harmonic transition-state theory on r²SCAN+rVV10//rev-vdW-DF2 run on CHCHCCHO* + O* → CHCHCCO* + OH* on Ir(100) (remark: the same calculation in rev-vdW-DF2 missed its lab check on barriers) finished: log10 of the forward reaction rate per site in s⁻¹ at unit coverages and 200 °C = -2.9, log10 of the forward reaction rate per site in s⁻¹ at unit coverages and 300 °C = 0.1, log10 of the forward reaction rate per site in s⁻¹ at unit coverages and 400 °C = 2.3, log₁₀(k_−1/s⁻¹), reverse step, per site with θ = 1 for each reacting adsorbate, T = 300 °C = 0.4
ωB97X-D3(BJ) run on gaseous Zr(OMe)4(OMe2)⁻, doublet, in loosely held pieces, anion of: (dimethyl ether)tetramethoxozirconium finished: Hirshfeld charge on Zr = 0.79 e, Hirshfeld ρs(Zr) = 0.04
DD-r²SCAN run on 4H-silicon carbide [P63mc, no. 186], Ti_Si–V_Si center, Si h site and Si k site, spin polarization 2 μB at q=0, 3 μB at q=-1, metastable atomic arrangement at q=0 (remark: the same atoms are lower as another defect; may be a broken-symmetry spin state; the spin is unsure; the pair isn't bound at some charges; such values missed their lab check) finished: relaxation energy in charge state 0, from the equilibrium geometry of charge state -1 = 0.26 eV, SHR in charge state 0, from the geometry of charge state -1 = 3.7, effective phonon energy ħΩ in charge state 0, along the 0/-1 configuration coordinate = 60 meV, relaxation energy in charge state -1, from the equilibrium geometry of charge state 0 = 0.25 eV, SHR in charge state -1, from the geometry of charge state 0 = 3.5, effective phonon energy ħΩ in charge state -1, along the 0/-1 configuration coordinate = 60 meV
r²SCAN on r²SCAN+rVV10 geometries run on Si(100)(2×1) with 0.5 ML OH and 0.5 ML H paired on each dimer, with OH confined to one side of the row, Cl atom (bonded to In; one of 3 alike) of intact adsorbed InCl3, areal coverage of 0.85 per square nanometer (remark: the surface is metastable, as it has a lower form; less sure, as electrons probably drifted into a level that the hole pulls down) finished: Q_Bader of Cl (final state, incl. core-hole charge) = 0.12 e, gain in QTAIM electron population of the adsorbate due to the core hole (exaggerates the charge transfer) = 0.17
harmonic transition-state theory on RPBE//rev-vdW-DF2 run on reaction cyclo[CCHCHCHCH]* → CHCHCHCHC* on Si-terminated HfSi(210) (axes b < c < a) (remark: a much lower path may exist) finished: log10(kf/s⁻¹) at 200 °C = -6.1, log10(kf/s⁻¹) at 300 °C = -2.7, log10(kf/s⁻¹) at 400 °C = -0.3, common logarithm of the rate constant of the back reaction in s⁻¹ at 300 °C = 0.9
r²SCAN+rVV10 run on wurtzite AlN with 8.33% Sr and 8.33% Ge on the cation sublattice, zero external stress, single Al40Sr4Ge4N48 SQS cell, concerted ferroelectric switching via layered hexagonal geometry finished: V/N_cation at the transition state = 21.14 Å3, transition-state c/a ratio = 1.272, calculated bandgap energy (at the transition state) = 2.44 eV
DFT (r2SCAN) run on interstitial C defect in the near-interface region of a SiO2/4H-SiC(1-100) stack, defect bonded to 1 C and 3 Si at q = +2 and to 1 C and 2 Si at q = -2, located in amorphous SiO2 1.0 Å from interface 2 (remark: one site in one model; includes a wider rearrangement of the stack; the defect moves or rebonds away from this site; not converged with the cell's size; its depth differs with its charge; the same calculation in HSE06 missed its lab check) finished: effective electron correlation energy, U_eff, of the defect in charge state +1 = -0.32 eV, effective electron correlation energy, U_eff, of the defect in charge state -1 = -0.28 eV
rev-vdW-DF2 run on the reaction AlFI2* → AlI2* + F* on Al-terminated D023-ZrAl3(110) (remark: this method puts whole depositions too far uphill) finished: energy change of the surface reaction, each species adsorbed on its own = 0.19 eV
PBEsol ΔSCF on r²SCAN+rVV10 geometries run on adsorbate-free Co (0001) facet, F atom (bonded to C; one of 6 alike) of intact adsorbed hexafluorobutadiene, areal coverage of 1.19 per square nanometer (remark: not checked against measurements) finished: ΔEB(F 1s) + Φ(adsorbate-free surface), relative to the average over 6 F bonded to C in gaseous C4F6 = -3.23 eV
r²SCAN+rVV10//rev-vdW-DF2 run on reaction SiH2I2* → SiHI2* + H* on Si-terminated MnP-type RhSi(011) (axes b < a < c) precovered with 4.4 PF3 per nm², slab cell with a surface area of 1.58 nm² (remark: the same calculation in rev-vdW-DF2 missed its lab check on clean surfaces' barriers) finished: Ea from the adsorbed reactant = 0.63 eV, Ea,rev (from separately adsorbed products) = 1.06 eV, transition-state level on the energy profile, with the gas-phase reactant as zero = 0.20 eV
rev-vdW-DF2 run on a bilayer of GaSe-type GaInS2 (S-In-Ga-S from the bottom) on ZrS2 midway between AbC AbbA and AbC BccB stacking, sites lettered from the bottom, anions in capitals, strained to a common lattice (remark: not checked against measurements) finished: energy relative to AbC AbbA stacking = 20.62 meV per unit cell, vertical distance between the nearest atomic planes of adjacent layers = 3.082 Å, potential step ΔV (upper minus lower vacuum) = 389.6 mV
PBE0-D3(BJ) on r²SCAN+rVV10 geometries run on porous organosilica glass (SiCOH) with Me/Si = 2/3 (simulation cell: Si27C18O45H54), reaction Si-O + H2S → Si-SH + H-O of one molecule with one Si-O bond, one bond chosen as representative, 1.61 Å long, coordination 4 O at the attacked Si and 2 Si at the leaving O, angle at that O 149° (remark: the glass is a bond-switching model) finished: calculated zone-center band gap of the bare supercell before adding the molecule = 7.77 eV, calculated zone-center band gap of the supercell with the intact molecule next to the reaction site = 6.31 eV, calculated E_LUMO − E_HOMO at Γ for the TS cell = 6.26 eV, calculated Γ-point band gap of the product supercell = 6.67 eV
optB88-vdW//rev-vdW-DF2 run on decomposition step of surface-bound cyclic CCH2CH2CHCCHCH2CH to cyclic CCHCH2CHCCHCH2CH plus adsorbed H on Pt(111) (remark: not checked against measurements) finished: energy change of the surface reaction, each species adsorbed on its own = 0.05 eV
DFT (r2SCAN) run on In-Ga-Zn oxide (amorphous, 3:1:1 metal atomic ratio), Zn atom (bonded to 4 O at 1.91 to 2.02 Å), melt-quench model no. 6, without defects (remark: such values missed their lab check; a learned potential made the glass) finished: C_Q (e²qQ/h) of ⁶⁷Zn = 15.8 MHz, quadrupole asymmetry parameter η = 0.62
DFT (r2SCAN) run on amorphous In-Zn-O with In:Zn = 1:2, O atom (bonded to 2 In and 2 Zn; 3.60 Å from the defect) at interstitial H (charge +1; as a hydroxyl; nearest metals Zn at 2.3 Å, Zn at 2.5 Å, In at 2.7 Å, In at 2.7 Å and In at 2.7 Å) (remark: not checked against measurements; a learned potential made the glass; without the cell's charged background, about 0.2 eV higher per unit of positive charge; with the core hole its sign may differ) finished: O 1s XPS binding energy shift (initial-state approximation) referenced to the mean of all O sites in the defect-free film = 0.15 eV, O 1s BE shift (initial state only, same atom, defective minus pristine) = 0.03 eV
harmonic transition-state theory on RPBE//rev-vdW-DF2 run on reaction AlH2(Cp)* → AlH2* + (Cp)* on Al-terminated NiAl(100) (remark: the barrier may be far too high, as the top wasn't joined to the reactant; no saddle, as the path falls straight to the products) finished: log₁₀(k_−1/s⁻¹), reverse step, per site with θ = 1 for each reacting adsorbate, T = 300 °C = 2.9, log10 of the reactive sticking coefficient at 300 °C = 0.0